Compound	Space group	Case	Method	Remark	Result
V_O defect in amorphous In-Ga oxide, In/Ga = 2/1	-	realization no. 3 of the 180-atom cell, electron chemical potential at the CBM, atomic reference ½O$_{2}$	r²SCAN	a learned potential made the glass; not checked against measurements	formation energy of the most stable site plus percolation barrier for migration, charge +2 2.27 eV
gas-phase reaction SnH3(NHtBu) → SnH2 + tBuNH2	-	-	transition-state theory on r²SCAN-D4//PBE0-D3(BJ)	not checked against measurements	log10 of the high-pressure-limit rate constant in s⁻¹ at 200 °C -6.0; log10 of the high-pressure-limit rate constant in s⁻¹ at 300 °C -2.6; log10 of the high-pressure-limit rate constant in s⁻¹ at 400 °C -0.3
cubic BAs	F-43m	Fe on B's site	r²SCAN	-	number of unpaired spins in charge state +1 0.0; number of unpaired spins in charge state 0 1; number of unpaired spins in charge state -1 2; m$_{loc}$(Fe), q = 0, PAW-sphere projection 0.98 μB; m$_{loc}$(Fe), q = -1, PAW-sphere projection 1.74 μB
second intermediate in the aqueous cleavage of the Si-O bond of SiF2-O in the ring SiF2O(SiH2O)4 (a cluster model of SiO2) by water	-	3 further explicit waters, in pure water, associative path; at this point: adduct	B3LYP-D4/C-PCM	-	distance between the central Si and the leaving O 1.697 angstrom
Fe on In's site near the interface of amorphous Al2O3 on bixbyite In2O3(001)	-	3.7 Å into the bixbyite In2O3 from interface 1	HSE	one site in one model; shallow levels aren't counted	charge state of lowest formation energy with E$_{F}$ at the VBM of In$_{2}$O$_{3}$ in the bixbyite structure 1 e; ground-state defect charge q for ε$_{F}$ at the conduction-band minimum of In$_{2}$O$_{3}$ (bixbyite) 0.00 e
OH⁻ attack on the germanium model cluster GeH$_{2}$(GeH$_{3}$)-H in water with cleavage of the Ge–H bond	-	adduct-free direct pathway, 1 M etchant, 3 added explicit waters	ωB97M-V/C-PCM//B3LYP-D4	this method missed its lab check	free energy of the pre-reaction complex with respect to the isolated reactants at 25 °C 40.1 kJ mol⁻¹; ΔG(separated reactants → intermediate) at 25 °C, with the bond cleaved and a new substituent on the central atom 117.0 kJ mol⁻¹; Gibbs energy ΔG of transition state 2 (transfer of hydrogen) relative to the infinitely separated reactants at 25 °C 120.7 kJ mol⁻¹; Gibbs free energy of the product complex relative to the separated reactants at 25 °C 17.1 kJ mol⁻¹
amorphous indium zinc oxide with an atomic In:Zn ratio of 1:3	-	O atom (bonded to 1 In and 3 Zn; 2.91 Å from the defect) at interstitial H (charge -1; as H on metal; nearest metals Zn at 1.7 Å, Zn at 1.7 Å, Zn at 2.6 Å, Zn at 2.6 Å and Zn at 2.7 Å)	LAK on r²SCAN geometries	such values missed their lab check; a learned potential made the glass; usually not the lowest form at this charge	C_Q(¹⁷O) -2.74 MHz
SiH$_{4}$ on β-Si$_{3}$N$_{4}$(0001) with surface coverages of 6.0 OH/nm² and 6.0 NH/nm²	-	molecularly adsorbed at 0.67 per nm²	r²SCAN+rVV10	the surface is metastable, as it has a lower form	Q$_{Bader}$(adsorbate), net 0.02 e; ΔE$_{vac}$ on adsorption -0.09 eV
reaction Ru(CH2CHCHCH2)(PhEt)* → Ru(CH2CHCHCH)(PhEt)* + H* on Ru(0001) precovered with 0.6 PhEt per nm²	-	1.59 nm² cell, PhEt: ethylbenzene	harmonic transition-state theory on r²SCAN+rVV10//rev-vdW-DF2	the same calculation in rev-vdW-DF2 missed its lab check on clean surfaces' barriers; may be too fast, as any rise to the separated fragments isn't counted	log₁₀ of the forward rate constant k$_{f}$ (s⁻¹) at 200 °C 11.6; log₁₀ of the forward rate constant k$_{f}$ (s⁻¹) at 300 °C 11.9; log₁₀ of the forward rate constant k$_{f}$ (s⁻¹) at 400 °C 12.1; decadic logarithm of the reactive sticking coefficient at 300 °C in the absence of blocking by the layer 0.0
HF + GeH$_{4}$ reaction yielding GeH$_{3}$F + H$_{2}$ in water	-	1 mol dm⁻³ in pure water, undissociated forms, no explicit solvent	ωB97M-V/C-PCM//B3LYP-D4	checked against only a few measurements	Δ$_{r}$G(25 °C) -28.6 kJ mol⁻¹
a 6-layer stack of InSe in AbbA BccB CaaC AbbA BccB CaaC stacking	-	sites lettered from the bottom, anions in capitals	HSE06 on r²SCAN+rVV10 geometries	not checked against measurements	calculated energy band gap 1.38 eV
CH$_{3}$CH(CH$_{3}$)OH–TiSi$_{2}$(131) adsorption system (Strukturbericht C54 substrate, Si/Ti termination, Miller indices in the a < b < c setting)	-	-	RPBE//rev-vdW-DF2	the same calculation in rev-vdW-DF2 missed its lab check	adsorbate binding energy (negative = attractive) -0.77 eV; energy of formation from CH$_{4}$(g), H$_{2}$O(g) and H$_{2}$(g) 1.82 eV